Formula; Symmetry; Functional; Remark; E_form [eV per atom]; measured
InGaAlAs3; No. 44; DFT-LDA; -; -0.3; -
Ba2SrSeO6; No. 225; AM05; -; -2.2; -
In4PN2Sb; No. 6; vdW-DF3-opt1; -; 0.0; -
ZnAl2Te4; No. 125; MACE-MPA-0 (machine-learned potential); -; -0.2; -
TiZrPtSe6; No. 149; rVV10; -; -0.8; -
Li4Si2SeS5; P1; SevenNet-l3i5 (machine-learned potential); -; -1.0; -
Ti2TaAl3; No. 164; PET-OMAD-S (machine-learned potential); -; -0.2; -
BaSr3Mg2P4; No. 8; r2SCAN meta-GGA; -; -1.2; -
CuSnSeS2; C2/m; rVV10; -; -0.3; -
NaGaP2Se3S3; No. 1; DFT-LDA; doubtful: it includes the strain energy of another functional's geometry; -0.5; -
Sc3In3Ga2N8; No. 10; GAM; doubtful: it includes the strain energy of another functional's geometry; -0.1; -
Ti2O3; No. 71; HSE06 hybrid DFT; -; -3.0; Ti2O3 (R-3c): formation enthalpy = -1518 kJ/mol (298 K)